| crystal | space group | functional | plasma frequency ωp [eV] | square root of the mean-square Fermi velocity [×10⁵ m/s] | interconnect figure of merit ρλ [×10⁻¹⁶ Ω m²] | lowest free-carrier plasma energy [eV] | maximum plasma energy ħω_p [eV] | resistivity × MFP along the best axis [×10⁻¹⁶ Ω m²] |
|---|---|---|---|---|---|---|---|---|
| SrPt6B4 | P-3m1 | r²SCAN | 4.22 | 6.20 | 17.9 | 4.13 | 4.37 | 16.8 |
| Zr2Mn5B4 | Fmmm | r²SCAN | 2.39 | 2.32 | 22.7 | 1.72 | 3.15 | 14.9 |